hybrid DFT (HSE06) gives Sr2Ge3O8 in C2/m a formation energy of -2.2 eV/atom.
r2SCAN+rVV10 predicts that Ta4ReTe10 in Cm has a calculated E_gap of 0.0 eV.
DFT (r2SCAN) predicts that HfZrTaO6 in I4mm has a mean density of states in a window of roughly ±0.2 eV centred on EF of 0.541 states/eV per atom.
PET-OMAD-S (machine-learned potential) predicts that BiMoN3 in Ama2 has a compression modulus of 94 GPa.